First-principles data

According to HSE06, a nearest-neighbor S$_\text{C}$–H$_\text{i}$ pair in 4H-SiC (C(k) site, total magnetization 0 μ_B (q = +3) and 1 μ_B (q = +2)) (remark: a lower electronic state was found; it has rearranged away from the named sites; one charge is never the lowest (negative U); the pair isn't bound at some charges; one vibration describes it poorly; from an extrapolated curve; such values missed their lab check) has an electron–phonon coupling strength (Huang–Rhys factor) in charge state +2, from the geometry of charge state +3 of 12.